First-principles data

Q: What does RPBE + transition-state theory with a kT/h prefactor give for a Si dangling bond (backed by three Si, a centre of the Pb family) near the interface of SiO2/Si(110) interface (0.9 Å into the Si from interface 1, total charge 0, reaction: Si• + H2 → Si-H + H) (remark: one path at one site in one model; the released atom ends up bonded, not free; the same calculation in HSE06 missed its lab check)?
A: The log10 of the zero-point-energy-corrected forward reaction frequency in Hz (s⁻¹) at 125 °C is 0.8, the log10 of the zero-point-energy-corrected forward reaction frequency in Hz (s⁻¹) at 400 °C is 6.0, the log10(k_reverse [s⁻¹]) at 125 °C, incl. ZPE is 2.7 and the log10(k_reverse [s⁻¹]) at 400 °C, incl. ZPE is 7.1.